r²SCAN+rVV10 predicts that Y6NiSb2 (space group P-62m) has a bulk modulus of 66 GPa.
r2SCAN meta-GGA predicts that ZrMn6Si6 (space group P6/mmm) has a formation enthalpy of -0.44 eV per atom.
r2SCAN meta-GGA gives SrPdZn2Ge (space group Imm2) a theoretical density of 6.63 g/cc.
r2SCAN meta-GGA predicts that AgCu2F8 (space group I222) has a zz component of the Ag electric-field-gradient tensor in its principal axis system of -21.1 ×10²¹ V/m², a quadrupole asymmetry parameter for silver of 0.25, a zz component of the Cu electric-field-gradient tensor in its principal axis system of -23.2 ×10²¹ V/m², a quadrupole asymmetry parameter for copper of 0.02, a Cu NQCC (absolute value) of 124 MHz and a highest NQR transition frequency for Cu of 61.8 MHz.
r2SCAN meta-GGA predicts that Cu2Te2O5Cl2 (space group P-4) has an elastic stiffness C16 of 6.5 GPa.
r2SCAN meta-GGA gives CaGdCuS3 (space group Cmcm) an electron m* (∥ a) of 0.37 m₀, a me* along b of 1.4 m₀ and an electron effective mass along the c axis of 2.9 m₀.
r²SCAN + SOC gives MgSb2Te4 (space group C2/m) a valence-band spin splitting of 0.00 meV, a valence-band linear Rashba/Dresselhaus spin-splitting coefficient of 0.00 eV Å, a conduction-band spin splitting of 0.00 meV and a conduction-band spin-splitting constant α of 0.00 eV Å.
r2SCAN meta-GGA predicts that Ca2PdPt4Si3 (space group P-4m2) has a plasma frequency of 4.17 eV, a √⟨v_F²⟩ of 4.60 ×10⁵ m/s, a ρ·λ of 13.8 ×10⁻¹⁶ Ω m², a smallest principal plasma frequency of 3.38 eV, a largest principal plasma frequency of 4.52 eV and an electrical resistivity times electron mean free path (ρ·λ) for transport along the best axis of 11.5 ×10⁻¹⁶ Ω m².